Ti4Fe2Si5 (space group Ibam) was studied in r²SCAN, where its shortest Fe–Si bond length equals 2.40 Å, its shortest Si–Si distance equals 2.44 Å and its shortest Ti–Si bond length equals 2.45 Å.
rhombohedral CrTi₃Sn₂(PO₄)₆ (space group R3) was studied in r2SCAN+U, where its shortest P–O bond length equals 1.50 Å, its shortest Ti–O bond length equals 1.86 Å, its shortest Cr–O bond length equals 1.92 Å and its shortest Sn–O bond length equals 2.24 Å.
Within r²SCAN, Zr4Ni3Cu (space group Pmm2) is found to have a shortest Ni–Cu bond length of 2.58 Å, a shortest Ni–Ni distance of 2.62 Å, a shortest Zr–Ni bond length of 2.67 Å and a shortest Zr–Cu bond length of 2.70 Å.
Within r²SCAN, trigonal Co₂PdPt₃ (space group P3̄m1) is found to have a shortest Co–Pt bond length of 2.60 Å and a shortest Co–Pd bond length of 2.64 Å.
monoclinic La₄AuSe₂S (space group P2/m) was studied in r2SCAN+rVV10, where its shortest La–S bond length equals 2.97 Å, its shortest La–Au bond length equals 3.01 Å and its shortest La–Se bond length equals 3.03 Å.
Within r²SCAN, trigonal Ca₃LaIr₈ (space group P3m1) is found to have a shortest Ir–Ir distance of 2.61 Å, a shortest Ca–Ir bond length of 3.09 Å and a shortest La–Ir bond length of 3.11 Å.
Within r2SCAN+rVV10, orthorhombic PbO (space group Pnma) is found to have a shortest Pb–O bond length of 2.22 Å.
Cs₂NaCeF₆ elpasolite was studied in r2SCAN+U, where its shortest Ce–F bond length equals 2.29 Å, its shortest Na–F bond length equals 2.31 Å and its shortest Cs–F bond length equals 3.25 Å.
orthorhombic Mg₂MnAl₃ (space group Cmcm) was studied in r²SCAN, where its shortest Mn–Al bond length equals 2.57 Å and its shortest Mg–Al bond length equals 3.00 Å.
Ca2CuIn8 (space group P4/mmm) was studied in r²SCAN, where its shortest Cu–In bond length equals 2.78 Å, its shortest In–In distance equals 2.99 Å and its shortest Ca–In bond length equals 3.25 Å.
monoclinic C₃₂H₃₂N₂O₃ (space group C2) was studied in r2SCAN+rVV10, where its shortest H–O bond length equals 0.97 Å, its shortest H–N bond length equals 1.01 Å, its shortest C–H bond length equals 1.08 Å, its shortest C–O bond length equals 1.35 Å, its shortest C–C distance equals 1.37 Å and its shortest C–N bond length equals 1.37 Å.
tetragonal In₃GaSb₄ (space group I4̄2m) was studied in r2SCAN+rVV10, where its shortest Ga–Sb bond length equals 2.66 Å and its shortest In–Sb bond length equals 2.81 Å.